ScPd2Zn3 (P6/mmm), platinum atom occupying a palladium lattice site (PtPd), doped with 25% platinum
functional: r2SCAN meta-GGA
electronic density of states near the Fermi level (within about 0.4 eV): 0.507 states/eV per atom

alpha-Cu3V2O8, chromium atom occupying a vanadium lattice site (Cr(V)), substituted fraction x = 1/4
functional: r2SCAN meta-GGA
electronic density of states near the Fermi level (within about 0.4 eV): 0.137 states/eV per atom
spin polarization near the Fermi level: -95.10 %
total spin magnetic moment of the cell: 5 Bohr magnetons
maximum site-projected spin moment: 0.680 Bohr magnetons

Zr5N5O2 (C2/m), neutral zirconium monovacancy (VZr) (next to 4 N and 2 O), 36-atom supercell
functional: HSE06 hybrid DFT
remark: doubtful: the average over energy may be far from the value at the Fermi level itself, and can even change the other way
electronic density of states near the Fermi level (within about 0.4 eV): 0.117 states/eV per atom

Zr6MnZn5 (Immm)
functional: HSE12
electronic density of states near the Fermi level (within about 0.4 eV): 0.361 states/eV per atom

VIn15 (C2), dopants far apart
functional: r²SCAN+rVV10
electronic density of states near the Fermi level (within about 0.4 eV): 0.475 states/eV per atom
spin polarization near the Fermi level: 10.28 %
total spin magnetic moment of the cell: 6.661 Bohr magnetons
maximum site-projected spin moment: 3.055 Bohr magnetons

CaCuSn (Pnma), indium atom occupying a tin lattice site (InSn), substituted fraction x = 1/8
functional: DFT-LDA
electronic density of states near the Fermi level (within about 0.4 eV): 0.440 states/eV per atom

Hf6RhSn2 (P-62m), neutral tin monovacancy (VSn), 27-atom supercell
functional: MS0
electronic density of states near the Fermi level (within about 0.4 eV): 0.877 states/eV per atom

CaPd2Sb (Pnma)
functional: DFT-LDA
electronic density of states near the Fermi level (within about 0.4 eV): 0.336 states/eV per atom

Mn2Ga3 (P4/m), lead atom occupying a gallium lattice site (PbGa) (next to 8 Ga and 4 Mn), substituted fraction x = 1/18
functional: HSE06 hybrid DFT
electronic density of states near the Fermi level (within about 0.4 eV): 0.365 states/eV per atom
spin polarization near the Fermi level: -28.22 %
total spin magnetic moment of the cell: 45.25 Bohr magnetons
maximum site-projected spin moment: 4.085 Bohr magnetons

BaPt4Ge12 (Im-3), Al substituting for Ge, 4.17% Al
functional: HSE06 hybrid DFT
electronic density of states near the Fermi level (within about 0.4 eV): 0.399 states/eV per atom

ZrTiS2Se2 (C2/m)
functional: rev-vdW-DF2
electronic density of states near the Fermi level (within about 0.4 eV): 0.372 states/eV per atom

hcp Ag (P63/mmc), antimony on a lattice site (SbAg), doped with 2.08% antimony
functional: TM
electronic density of states near the Fermi level (within about 0.4 eV): 0.276 states/eV per atom

Ga2Al2N3As (P1), neutral Ga vacancy (site 3 of 4), 32-atom cell
functional: HISS
electronic density of states near the Fermi level (within about 0.4 eV): 0.102 states/eV per atom

Gd3AlO (C222), lead atom occupying an aluminum lattice site (PbAl), substituted fraction x = 1/6
functional: r2SCAN meta-GGA
electronic density of states near the Fermi level (within about 0.4 eV): 0.560 states/eV per atom
total spin magnetic moment of the cell: 0.035 Bohr magnetons
maximum site-projected spin moment: 7.112 Bohr magnetons

Co3Ni2Si10 (I4/mmm)
functional: r2SCAN meta-GGA
electronic density of states near the Fermi level (within about 0.4 eV): 0.197 states/eV per atom

Mg6In2Ga (P-62m), neutral magnesium monovacancy (VMg) (13-fold site), 27-atom supercell
functional: HSE06 hybrid DFT
electronic density of states near the Fermi level (within about 0.4 eV): 0.287 states/eV per atom